Simulation summary

YCoSi (space group P4/nmm); DFT (LDA); DOS within ~0.4 eV of EF 0.891 states/eV per atom; max. atomic spin moment ms 0.000 μ_B
Ta4Ti (space group #166), -2.4% biaxial strain in the (0001) plane; r2SCAN+SOC; calculated band gap 0.00 eV
MgWF6 (space group Fm-3m); rSCAN; ΔHf -2.94 eV atom⁻¹
CN4Si2 (space group #41), +1.2% uniaxial strain along [100]; PET-MAD-S 1.6 (machine-learned potential) (remark: without LO-TO splitting); maximum zone-center phonon frequency (no LO-TO splitting) 2266 cm⁻¹
FeV5 (space group #123); TM; average volume per atom 12.6 Å^3/atom
AgCuIn2Te4 (space group I-4); HISS+SOC; calculated minimum direct band gap 0.968 eV
MgSnN2 (space group Pna21); DFT (PBEsol); average volume per atom 13.9 Å^3/atom
ScFePt2 (space group C2/m); r2SCAN+rVV10; DOS within ~0.4 eV of EF 0.520 states/eV per atom; DOS spin polarization near EF -72.82 %; max. atomic spin moment ms 3.002 μ_B
NbTi4Mo (space group P3m1); DFT (PBEsol); single-crystal elastic constant C33 213.9 GPa; single-crystal elastic constant C44 31.65 GPa; directionally averaged bare plasma frequency 3.506 eV; ħω_p,ab 3.453 eV; Drude plasma energy ħω_p along the c axis 3.609 eV; directionally averaged resistivity–mean free path product 10.26 10⁻¹⁶ Ω m²
monoclinic As2Te3, -1.5% uniaxial strain along [001]; SevenNet-l3i5+D3(BJ) (machine-learned potential); E_strained − E_unstrained 0.289 meV per atom; tension-positive uniaxial stress -0.221 GPa
ilmenite CdO3Sn (space group #148); DFT (PBEsol) (remark: without LO-TO splitting); maximum zone-center phonon frequency (no LO-TO splitting) 596 cm⁻¹
AgIrTi4 (space group #123); DFT (r2SCAN); lattice parameter a 3.015 Å; unit-cell parameter c 10.76 Å; density ρ 8.350 g/cm^3; average distance from each atom to its closest neighbor 2.751 Å; minimum first-shell distance around Ti 2.677 Å; maximum distance from Ti to its first-shell neighbors 3.415 Å
AlB4Mo (space group #191); DFT (PBEsol); ΔHf -0.21 eV atom⁻¹
BGaNSb (space group #8); hybrid DFT (HSE06); calculated band gap 0.00 eV
CaC2-type BaO2, +1.5% uniaxial strain along [110], other dimensions held; DFT (r2SCAN); E_strained − E_unstrained 1.367 meV per atom; tension-positive uniaxial stress 2.151 GPa
As2Ga3Sb (space group #156); r2SCAN+D3(BJ) (remark: doubtful: it includes the strain energy of another functional's geometry); ΔHf -0.33 eV atom⁻¹